DFT results

RPBE predicts that a single Au adatom at a B step (with a triangular microfacet) of Pt(111) (remark: the same calculation in r2SCAN+rVV10 missed its lab check on metal adatoms; the program warned about an electronic state) has an E<sub>ads</sub>(step foot) relative to the gas-phase atom (negative = exothermic) of -2.583 eV. PBEsol gives an isolated Mo adatom at the B-type step (triangular microfacet) on Mg(0001) (remark: the same calculation in r2SCAN+rVV10 missed its lab check on metal adatoms; the adatom is metastable, as it's lower once it enters or rearranges the surface; functionals disagree on its spin) an E<sub>ads</sub>(step foot) relative to the gas-phase atom (negative = exothermic) of -3.059 eV.